Calculated properties

* trigonal CoAuCu2Sn4 in P3m1, no. 156, -3% uniaxial strain along [11-20], other dimensions held: DFT (PBEsol) density of states within about 0.2 eV of the Fermi level 0.376 states/eV per atom, energy relative to the unstrained cell 8.137 meV/atom, uniaxial stress, positive in tension -5.021 GPa
* PdTe2 in P-3m1, -0.8% biaxial strain in the (0001) plane: DFT (PBE) density of states within about 0.2 eV of the Fermi level 0.487 states/eV per atom, mean Fermi velocity 6.619 10⁵ m/s, energy relative to the unstrained cell 1.179 meV/atom, mean in-plane stress, positive in tension -0.903 GPa
* D03 Cu3Al: AM05 density of states within about 0.2 eV of the Fermi level 0.263 states/eV per atom, mean Fermi velocity 11.90 10⁵ m/s
* tetragonal Cu2MnGaSe4 in I-4, no. 82, +1% uniaxial strain along [001]: DFT-LDA density of states within about 0.2 eV of the Fermi level 0.309 states/eV per atom, spin polarisation near the Fermi level 99.88 %, largest spin moment on one atom 4.212 μB
* tetragonal VRh2Sn in I4/mmm, no. 139, +0.5% biaxial strain in the (001) plane: SCAN density of states within about 0.2 eV of the Fermi level 0.679 states/eV per atom, mean Fermi velocity 3.148 10⁵ m/s, spin polarisation near the Fermi level 59.91 %, largest spin moment on one atom 1.643 μB, energy relative to the unstrained cell 0.405 meV/atom, mean in-plane stress, positive in tension 1.274 GPa
* ReMoS2Te2 in P3m1, +2% biaxial strain in the (0001) plane: DFT-LDA density of states within about 0.2 eV of the Fermi level 0.505 states/eV per atom
* rhombohedral HfNbO4 in R-3m, no. 166, +3.6% uniaxial strain along [0001]: DFT (PBE) density of states within about 0.2 eV of the Fermi level 0.886 states/eV per atom, energy relative to the unstrained cell 5.526 meV/atom, uniaxial stress, positive in tension 5.508 GPa
* Ti3HfCN3 in R3m: DFT (PBE) density of states within about 0.2 eV of the Fermi level 0.372 states/eV per atom
* hexagonal TaWS2Se2 in P-6m2, no. 187: DFT (PBE) density of states within about 0.2 eV of the Fermi level 0.439 states/eV per atom
* ZrW2TiSi4 in Pmm2, +1% biaxial strain in the (100) plane, other dimensions held: DFT-LDA density of states within about 0.2 eV of the Fermi level 0.428 states/eV per atom, energy relative to the unstrained cell 4.087 meV/atom, mean in-plane stress, positive in tension 4.356 GPa
* hexagonal ZrMoS4 in P-6m2, no. 187: rev-vdW-DF2 (remark: doubtful) density of states within about 0.2 eV of the Fermi level 0.155 states/eV per atom
* hexagonal InAlTe3 in P6_3/mmc, no. 194: PBE+SOC (remark: doubtful) density of states within about 0.2 eV of the Fermi level 0.126 states/eV per atom
* orthorhombic In3AuP4 in Pmmm, no. 47: SCAN density of states within about 0.2 eV of the Fermi level 0.341 states/eV per atom
* V2RuCoSi2 in R-3m, -1% biaxial strain in the (0001) plane: LAK density of states within about 0.2 eV of the Fermi level 0.818 states/eV per atom
* monoclinic PtNi3SiGe3 in Pm, no. 6, -3% biaxial strain in the (001) plane: DFT (PBE) density of states within about 0.2 eV of the Fermi level 0.347 states/eV per atom, energy relative to the unstrained cell 19.70 meV/atom, mean in-plane stress, positive in tension -7.143 GPa
* TiAu2 in I4/mmm: AM05 density of states within about 0.2 eV of the Fermi level 0.704 states/eV per atom, mean Fermi velocity 1.636 10⁵ m/s, largest spin moment on one atom 0.000 μB
* orthorhombic Pt2NiGe2 in Amm2, no. 38, +0.5% uniaxial strain along [100]: r2SCAN meta-GGA density of states within about 0.2 eV of the Fermi level 0.413 states/eV per atom
* orthorhombic ordered Hf0.25Zr0.5Ti0.25Si in Pmm2, no. 25, at 12 GPa: WC density of states within about 0.2 eV of the Fermi level 0.463 states/eV per atom
* rhombohedral ordered Ta0.5Nb0.5C in R-3m, no. 166: DFT (PBE) density of states within about 0.2 eV of the Fermi level 0.348 states/eV per atom, mean Fermi velocity 7.329 10⁵ m/s
* B2 LiMg in Pm-3m: DFT (PBE) density of states within about 0.2 eV of the Fermi level 0.412 states/eV per atom, mean Fermi velocity 9.232 10⁵ m/s
* tetragonal GaBBi2 in P-4m2, no. 115, at 4 GPa: PW91 density of states within about 0.2 eV of the Fermi level 0.102 states/eV per atom
* monoclinic ordered NbNiGe0.5Si1.5 in Pm, no. 6: r2SCAN meta-GGA density of states within about 0.2 eV of the Fermi level 0.431 states/eV per atom
* CsTiICl2 in P4/mmm, -2.25% uniaxial strain along [100]: revPBE density of states within about 0.2 eV of the Fermi level 0.793 states/eV per atom, spin polarisation near the Fermi level 100 %, largest spin moment on one atom 1.821 μB, energy relative to the unstrained cell 0.849 meV/atom, uniaxial stress, positive in tension -0.512 GPa
* tetragonal PdPt3 in P4/mmm, no. 123, on the lattice of PdNi3: DFT (PBE) density of states within about 0.2 eV of the Fermi level 1.112 states/eV per atom, mean Fermi velocity 4.965 10⁵ m/s
* RuCoNiSi6 in P3m1, at 20 GPa: r²SCAN+rVV10 density of states within about 0.2 eV of the Fermi level 0.286 states/eV per atom
* monoclinic Ag2Cu3InSn2 in Pm, no. 6, -1% biaxial strain in the (100) plane: vdW-DF-cx density of states within about 0.2 eV of the Fermi level 0.343 states/eV per atom
* orthorhombic TaW in Cmmm, no. 65, -1.5% uniaxial strain along [010]: DFT (PBEsol) density of states within about 0.2 eV of the Fermi level 0.750 states/eV per atom, mean Fermi velocity 6.414 10⁵ m/s, energy relative to the unstrained cell 2.731 meV/atom, uniaxial stress, positive in tension -3.310 GPa
* cubic MnRh2Ti in Fm-3m, no. 225: RPBE density of states within about 0.2 eV of the Fermi level 0.318 states/eV per atom, mean Fermi velocity 3.780 10⁵ m/s, spin polarisation near the Fermi level -17.77 %, largest spin moment on one atom 3.748 μB
* tetragonal WCo3PtNi3 in P-4m2, no. 115, +2% uniaxial strain along [110]: DFT (PBEsol) density of states within about 0.2 eV of the Fermi level 1.099 states/eV per atom, spin polarisation near the Fermi level -43.62 %, largest spin moment on one atom 0.931 μB, energy relative to the unstrained cell 4.709 meV/atom, uniaxial stress, positive in tension 6.464 GPa
* orthorhombic Sc2HfNbAg4 in Pmm2, no. 25: r2SCAN meta-GGA density of states within about 0.2 eV of the Fermi level 0.957 states/eV per atom
* rhombohedral InPbTe in R-3m, no. 166: r²SCAN+rVV10 density of states within about 0.2 eV of the Fermi level 0.187 states/eV per atom
* trigonal TaMoN2 in P-3m1, no. 164: DFT (PBEsol) density of states within about 0.2 eV of the Fermi level 0.399 states/eV per atom, mean Fermi velocity 6.056 10⁵ m/s